Computed values

PET-OMAD-S (machine-learned potential) gives cubic WO₃ (biaxial ε∥ = -1%, (001) plane) (remark: without LO-TO splitting) an ω_max(Γ) of 626 cm-1.

DFT-PBE predicts that NbAg (P4/mmm, no. 123) has a calculated bandgap energy of 0.0 eV.

DFT-PBEsol predicts that Hf₃Co₄Ni₂Si₆ (F222, no. 22) has a calculated bandgap energy of 0.0 eV.

PET-MAD-S 1.6 (machine-learned potential) gives ordered Ge₀.₅Si₀.₅O₂ (C2, no. 5) (biaxial ε∥ = -1%, (001) plane) an elastic strain energy of 0.723 meV/atom and an average in-plane stress (σxx + σyy)/2 (tensile > 0) of -0.738 GPa.